We ran r²SCAN on the (110) surface of Rh2CuAl (Fm-3m) (6.3 Å film) and found that its mean nearest-neighbour (NN) spacing is 2.508 Å, its film thickness measured between the outermost atomic centers is 4.391 Å and its separation of the closest pair of atoms is 2.473 Å.
When a slab model of the (100) surface of IrNi3B2 (~11 Å slab cut parallel to {111} of the cubic parent structure, with Co occupying the outermost Ir sites) is calculated with PBEsol, the mean nearest-neighbour (NN) spacing is 2.054 Å, the z_max − z_min of the atomic positions is 9.567 Å and the nearest-neighbour separation between a substitutional atom and the host film is 2.077 Å.
We ran r²SCAN on the (11-20) face of MgHf2C (R-3m) (9.8 Å thin film) and found that its mean nearest-neighbour (NN) spacing is 2.429 Å, its film thickness measured between the outermost atomic centers is 8.095 Å and its separation of the closest pair of atoms is 2.097 Å.
We ran HSE06 on the (11-20) surface of InAl4P4As (R3m) (5.9 Å film) and found that its mean nearest-neighbour (NN) spacing is 2.365 Å, its film thickness measured between the outermost atomic centers is 4.640 Å and its separation of the closest pair of atoms is 2.312 Å.
When the (11-20) face of Pt3Ag (R-3m) (4.1 Å thin film) is calculated with r²SCAN, the mean nearest-neighbour (NN) spacing is 2.651 Å, the film thickness measured between the outermost atomic centers is 2.910 Å and the separation of the closest pair of atoms is 2.531 Å.
We ran rVV10 on a two-dimensional crystal of VSnPtS6 (Cm) (2-layer slab) and found that its mean nearest-neighbour (NN) spacing is 2.428 Å, its z_max − z_min of the atomic positions is 8.507 Å and its mean layer spacing is 5.560 Å.
We ran HSE06 on the (11-20) surface of RaGaAs (P3m1) (6.5 Å film) and found that its mean nearest-neighbour (NN) spacing is 2.819 Å, its film thickness measured between the outermost atomic centers is 4.694 Å and its separation of the closest pair of atoms is 2.527 Å.
When the (100) surface of Cd5S2Se3 (I-4m2) (6.3 Å film) is calculated with HSE06, the mean nearest-neighbour (NN) spacing is 2.551 Å, the film thickness measured between the outermost atomic centers is 4.660 Å and the separation of the closest pair of atoms is 2.475 Å.
When the (0001) face of rhodium (R-3m) (19.6 Å thin film) is calculated with r²SCAN, the mean nearest-neighbour (NN) spacing is 2.660 Å, the film thickness measured between the outermost atomic centers is 17.40 Å and the separation of the closest pair of atoms is 2.648 Å.
When a slab model of the (100) surface of Rh2Ge (roughly 11 Å in thickness, outermost Rh sites occupied by Au) is calculated with PBEsol, the mean nearest-neighbour (NN) spacing is 2.481 Å, the z_max − z_min of the atomic positions is 10.32 Å and the nearest-neighbour separation between a substitutional atom and the host film is 2.615 Å.
When the (110) face of Ti2CoZn (P4/mmm) (6.3 Å thin film) is calculated with r²SCAN, the mean nearest-neighbour (NN) spacing is 2.546 Å, the film thickness measured between the outermost atomic centers is 4.368 Å and the separation of the closest pair of atoms is 2.416 Å.
We ran r²SCAN on the (110) face of Hf5NbRu4 (P4/mmm) (9.1 Å thin film) and found that its mean nearest-neighbour (NN) spacing is 2.716 Å, its film thickness measured between the outermost atomic centers is 6.871 Å and its separation of the closest pair of atoms is 2.645 Å.
When the (110) surface of MnAuAg (I4mm) (11.7 Å film) is calculated with PBEsol, the mean nearest-neighbour (NN) spacing is 2.714 Å, the film thickness measured between the outermost atomic centers is 9.437 Å and the separation of the closest pair of atoms is 2.688 Å.
When the (11-20) surface of CaLaPt4In2 (P-6m2) (9.2 Å film) is calculated with r²SCAN, the mean nearest-neighbour (NN) spacing is 2.783 Å, the film thickness measured between the outermost atomic centers is 7.037 Å and the separation of the closest pair of atoms is 2.711 Å.
We ran r²SCAN on the (110) face of BaSrIn (F-43m) (14.4 Å thin film) and found that its mean nearest-neighbour (NN) spacing is 3.498 Å, its film thickness measured between the outermost atomic centers is 11.79 Å and its separation of the closest pair of atoms is 3.420 Å.
When the (001) face of V11Co (Immm) (6.1 Å thin film) is calculated with r²SCAN, the mean nearest-neighbour (NN) spacing is 2.475 Å, the film thickness measured between the outermost atomic centers is 3.994 Å and the separation of the closest pair of atoms is 2.473 Å.
We ran HSE06 on the (110) face of Al2AsBi (I-42d) (8.5 Å thin film) and found that its mean nearest-neighbour (NN) spacing is 2.518 Å, its film thickness measured between the outermost atomic centers is 7.056 Å and its separation of the closest pair of atoms is 2.423 Å.
We ran r²SCAN on the (010) face of Ag2SiTe3 (Cc) (13.3 Å thin film) and found that its mean nearest-neighbour (NN) spacing is 2.577 Å, its film thickness measured between the outermost atomic centers is 11.80 Å and its separation of the closest pair of atoms is 2.461 Å.
We ran r²SCAN on the (110) face of TiTa2Ru4Al (P4/mmm) (6.6 Å thin film) and found that its mean nearest-neighbour (NN) spacing is 2.603 Å, its film thickness measured between the outermost atomic centers is 4.706 Å and its separation of the closest pair of atoms is 2.540 Å.
When the (110) face of Ta2NbRu2Cu (P4mm) (4.3 Å thin film) is calculated with r²SCAN, the mean nearest-neighbour (NN) spacing is 2.537 Å, the film thickness measured between the outermost atomic centers is 2.325 Å and the separation of the closest pair of atoms is 2.517 Å.
We ran PBEsol on the (110) face of FeZn (P4/mmm) (10.7 Å thin film) and found that its mean nearest-neighbour (NN) spacing is 2.482 Å, its film thickness measured between the outermost atomic centers is 9.069 Å and its separation of the closest pair of atoms is 2.393 Å.
When the (001) face of TaSi (P2_13) (5.0 Å thin film) is calculated with r²SCAN, the mean nearest-neighbour (NN) spacing is 2.600 Å, the film thickness measured between the outermost atomic centers is 3.158 Å and the separation of the closest pair of atoms is 2.593 Å.
We ran HSE06 on the (100) face of YBO2Se (Cmc2_1) (5.6 Å thin film) and found that its mean nearest-neighbour (NN) spacing is 1.803 Å, its film thickness measured between the outermost atomic centers is 3.095 Å and its separation of the closest pair of atoms is 1.320 Å.
When the (110) surface of GdAu2In (Fm-3m) (7.3 Å film) is calculated with PBEsol, the mean nearest-neighbour (NN) spacing is 2.953 Å, the film thickness measured between the outermost atomic centers is 4.904 Å and the separation of the closest pair of atoms is 2.946 Å.